First-principles data

Task: estimate the PBEsol result for Ta2W3Nb [Cmm2].
Answer: density 16.83 g/cm³, mean distance to the nearest neighbour 2.739 Å, lattice constant a 3.191 Å, lattice constant b 4.559 Å, lattice constant c 13.65 Å and mean distance from the Nb site to its 8 nearest neighbours 2.801 Å

Task: estimate the LDA (VWN) result for NbTaCSi [P4/mmm].
Answer: computed band gap 0.00 eV

Q: What does PBEsol give for tetragonal bismuth oxytelluride [I4/mmm, tetragonal] (lattice parameters set to Bi2O2Se values)?
A: The mean distance to the nearest neighbour is 2.494 Å and the mean distance from the Te site to its 20 nearest neighbours is 3.527 Å.

Q: What does PBE+D3(BJ) give for trigonal Ga4TeSe2S [P3m1, trigonal] (P3m1 ordered phase, 12% dissimilar pairs)?
A: The energy relative to the P3m1 order with 25% unlike pairs is -0.125 meV/atom.

Q: What does optB88-vdW give for orthorhombic Fe2RhPd3Ni2 [Pmmm, orthorhombic]?
A: The net magnetic moment is 1.15 μB per atom.

Q: What does LDA give for orthorhombic titanium orthosilicate [Cmmm, orthorhombic]?
A: The hole mass (harmonic mean over directions) is 1.778 m_e, the shear modulus (Hill average) is 152.7 GPa and the Young's modulus (Hill average) is 386.5 GPa.

Q: What does r2SCAN give for AgCuIn4 [I422] (+2% uniaxial strain along [001]) (remark: doubtful)?
A: The energy relative to the unstrained cell is 1.089 meV/atom.

Task: estimate the LDA result for hexagonal RhCu [P-6m2, hexagonal].
Answer: density of states within about 0.2 eV of the Fermi level 1.514 states/eV per atom, mean Fermi velocity 2.557 10⁵ m/s, spin polarisation near the Fermi level -5.81 % and largest spin moment on one atom 0.141 μB